r2SCAN on HSE06 geometries gives a N<sub>O</sub> center in monoclinic ZrO<sub>2</sub> (charge +2, spin 1/2, on the O site with 3 Zr at a mean 2.09 Å, about C1 symmetry, nucleus: Zr with 7 O at 2.03 to 2.29 Å, 3.12 Å from the atom with the most spin) (remark: the isotropic part lacks core polarization; in a test radical the isotropic part was over 25% off the all-electron value) a ⁹¹Zr dipolar hyperfine term T (A∥ = a<sub>iso</sub> + 2T) of -2.98 MHz.